Simulation summary

Crystal  Space group  Functional  Remark  Result
BaSr3Ti4O12  I4mm, no. 107  r2SCAN meta-GGA  -  powder d 9.71 pm/V; largest d with pump and harmonic polarised alike 13.3 pm/V; Miller ratio 0.105 pm/V
Ba2ScO3F  I4mm, no. 107  r2SCAN meta-GGA  -  powder d 1.17 pm/V; largest d with pump and harmonic polarised alike 1.65 pm/V; Miller ratio 0.061 pm/V
stannite CuZn2InS4  -  r2SCAN meta-GGA  -  powder d 4.32 pm/V; largest d with pump and harmonic polarised alike 5.90 pm/V; Miller ratio 0.025 pm/V
Ta9NbO25  I-4, no. 82  r2SCAN meta-GGA  -  powder d 1.04 pm/V; largest d with pump and harmonic polarised alike 1.42 pm/V; Miller ratio 0.021 pm/V
Ba4CaCu2O6(CO3)  Amm2, no. 38  r2SCAN meta-GGA  Its Cu is formally divalent, but has no moment here. Opposed spins weren't tried, and may lie lower and have a far wider gap, so this state and its values may be false  powder d 3.94 pm/V; largest d with pump and harmonic polarised alike 6.95 pm/V; Miller ratio 0.135 pm/V
BaSrTiO4  I4mm, no. 107  r2SCAN meta-GGA  -  powder d 0.58 pm/V; largest d with pump and harmonic polarised alike 1.42 pm/V; Miller ratio 0.012 pm/V
KZn(CO3)F  P-6c2, no. 188  r2SCAN meta-GGA  -  powder d 0.69 pm/V; largest d with pump and harmonic polarised alike 0.99 pm/V; Miller ratio 0.215 pm/V
ZnTa2O6  P321  r2SCAN meta-GGA  -  powder d 0.15 pm/V; largest d with pump and harmonic polarised alike 0.22 pm/V; Miller ratio 0.002 pm/V
Cu2Ga2TeS3  C2  r2SCAN meta-GGA  -  powder d 38.9 pm/V; largest d with pump and harmonic polarised alike 68.4 pm/V; Miller ratio 0.090 pm/V
r-BN  -  r2SCAN meta-GGA  -  powder d 10.0 pm/V; largest d with pump and harmonic polarised alike 14.4 pm/V; Miller ratio 0.415 pm/V
Sb2TeS2  R3m, no. 160  r2SCAN meta-GGA  -  powder d 619 pm/V; largest d with pump and harmonic polarised alike 918 pm/V; Miller ratio 0.082 pm/V
C9H6N12S4Zn4  R3m, no. 160  r2SCAN meta-GGA  -  powder d 1.35 pm/V; largest d with pump and harmonic polarised alike 1.90 pm/V; Miller ratio 0.128 pm/V
Cu2ZnSiTe2Se2  C2, no. 5  r2SCAN meta-GGA  -  powder d 87.1 pm/V; largest d with pump and harmonic polarised alike 146 pm/V; Miller ratio 0.129 pm/V
cubic struvite analogue CsMgAsO4·6H2O  -  r2SCAN meta-GGA  -  powder d 0.74 pm/V; largest d with pump and harmonic polarised alike 1.01 pm/V; refractive index 1.517; Miller ratio 0.336 pm/V
Zn8TeSe7  F-43m, no. 216  r2SCAN meta-GGA  -  powder d 22.3 pm/V; largest d with pump and harmonic polarised alike 30.4 pm/V; refractive index 2.574; Miller ratio 0.125 pm/V